Computed values

| crystal | space group | system | theory | remark | Fermi contact hyperfine coupling of ⁵³Cr [MHz] | b(⁵³Cr) (hyperfine convention A∥ = a$_{iso}$ + 2b) [MHz] |
|---|---|---|---|---|---|---|
| diamond cubic Si | Fd$\bar{3}$m | complex of In on a lattice site and a Cr interstitial defect, charge +1, spin 2, about Cs symmetry, nucleus: Cr with 9 Si at 2.52 to 2.85 Å and 1 In at 2.61 Å, part of the defect and with the most spin | HSE06 | transition-metal guests' couplings missed their lab check; the orbital term is left out, and may be large | 17.7 | -2.71 |